Q: What does HSE06+D3 give for alpha-molybdenum trichloride?
A: The calculated E_g is 3.13 eV.

Task: estimate the r2SCAN result for GdGaAl (#194).
Answer: volume 21.7 Å³ per atom

Task: estimate the r2SCAN result for Hf2Ta5Co6 (#166).
Answer: volume 14.4 Å³ per atom

Q: What does HSE06 give for LiPbBr3 (#62)?
A: The calculated E_g is 3.96 eV.

Task: estimate the r2SCAN result for Au3IBr (#63).
Answer: crystal density 8.71 g/cm3, decomposition energy (negative if stable) 40 meV atom⁻¹ and cohesion energy 2.63 eV/atom

Q: What does PBE give for Cu3Au-type MnPt3?
A: The calculated E_g is 0.00 eV.

Task: estimate the r²SCAN+rVV10 result for SrPb2Cl6 (#189).
Answer: heat of formation -1.94 eV/atom

Task: estimate the r2SCAN result for TcOs (P-6m2).
Answer: volume 14.1 Å³ per atom

Task: estimate the PBE result for V2H (C2/m).
Answer: crystal density 5.91 g/cm3, decomposition energy (negative if stable) 10 meV atom⁻¹, cohesion energy 4.49 eV/atom and DOS at E_F 0.75 per eV per atom

Task: estimate the r2SCAN result for Mn4SeS3 (#215).
Answer: crystal density 3.71 g/cm3, decomposition energy (negative if stable) 4 meV atom⁻¹ and cohesion energy 4.11 eV/atom

Q: What does PBE give for Hf2SnS5 (#156)?
A: The calculated E_g is 0.86 eV.

Q: What does PBEsol, quasi-harmonic to first order give for β-TaON (P21/c)?
A: The orientationally averaged linear TEC α at T = 300 K (GGA-PBEsol) is 4.3 ppm/°C, the average linear thermal expansion coefficient from 300 to 1000 K calculated with PBEsol is 5.5 ppm/°C and the PBEsol Grüneisen parameter γ at 300 K is 1.31.